{"formula": "O-site N dopant in a-InGaZnO4 (3 K/ps quench)", "case": "at an O site originally bonded to Ga at 1.89 Å, Ga at 1.89 Å, Ga at 1.92 Å", "xc": "DFT (r2SCAN)", "remark": "a learned potential made the glass; not checked against measurements, and a related check on crystals missed; one site in one model", "incorporation energy of ½N2 into the O vacancy (initial charge 0, final charge -1, Fermi energy at the CBM, negative if exothermic) [eV]": -0.14, "incorporation energy of ½N2 into the O vacancy (initial charge +2, final charge -1, Fermi energy at the CBM, negative if exothermic) [eV]": 1.78}